r²SCAN predicts that Ge at the Al position (Ge<sub>Al</sub>) in Ga<sub>3</sub>AlAs<sub>3</sub>Sb [Pm, no. 6] (1 out of 4) has a calculated gap between the highest occupied and lowest unoccupied levels of 0.000 eV and a calculated max. energy gap near E<sub>F</sub> of 0.230 eV.
GGA-PBEsol predicts that the (100) surface of Ga4AlSb5 [Imm2] (6.5 Å film) (remark: doubtful) has a work function φ of 4.65 eV.
GGA-PBE gives Ti<sub>2</sub>NCl [P-6m2, no. 187] a lattice parameter a of 2.996 angstrom, a unit-cell edge length c of 6.449 angstrom, a density ρ of 4.809 g cm⁻³, an average nearest-neighbor distance of 2.272 angstrom and a smallest interatomic separation of 2.169 angstrom.
optB86b-vdW predicts that a 2D sheet of Co<sub>2</sub>I<sub>3</sub>Cl has a mean density of states in a window of roughly ±0.4 eV centred on E<sub>F</sub> of 1.080 states/eV per atom, an electron spin polarization in an energy window around E<sub>F</sub> of -49.07 % and a largest local spin magnetic moment μ<sub>spin</sub> of 2.341 μB.
GFN1-xTB (tight binding) gives Si<sub>3</sub>C<sub>5</sub> [P-43m, no. 215] a ΔH<sub>mix</sub> from the Fd-3m end members C and Si of 367.9 meV atom⁻¹.
GGA-PBE gives F at the O position (F<sub>O</sub>) (site 1 of 2) in SnSiO<sub>4</sub> [C222<sub>1</sub>, no. 20] (1 out of 16) a total spin moment m<sub>s</sub> of the cell of 1 μB and a largest local spin magnetic moment μ<sub>spin</sub> of 0.114 μB.
DFT-LDA gives the (11-20) face of zinc germanium nitride [R3m, no. 160] (9.5-Å-thick slab) an electron affinity (EA) of 5.38 eV.
r²SCAN gives the (100) face of GeSiO<sub>4</sub> [P2<sub>1</sub>, no. 4] (4.3-Å-thick slab) an average nearest-neighbor distance of 1.644 angstrom, a height difference between the highest and lowest nuclei in the film of 2.326 angstrom and a smallest interatomic separation of 1.596 angstrom.
PBE+D3(BJ) gives CaLaCu<sub>4</sub>Ge<sub>4</sub> [C2/m, no. 12] a mean density of states in a window of roughly ±0.4 eV centred on E<sub>F</sub> of 0.322 states/eV per atom.
r²SCAN predicts that the (11-20) face of wurtzite indium antimonide (9.4-Å-thick slab) has an average nearest-neighbor distance of 2.816 angstrom, a height difference between the highest and lowest nuclei in the film of 7.476 angstrom and a smallest interatomic separation of 2.800 angstrom.
GGA-PBEsol gives Sc<sub>3</sub>BiO<sub>6</sub> [R3, no. 146] a low-frequency dielectric constant of 28.1.
DFT-LDA predicts that zirconium disilicide [Cmcm, no. 63] (remark: doubtful: it includes the strain energy of another functional's geometry) has a ΔE<sub>f</sub> of -0.76 eV atom⁻¹. In experiments on ZrSi2 (Cmcm), the formation enthalpy is -159 kJ/mol (C49, 298 K).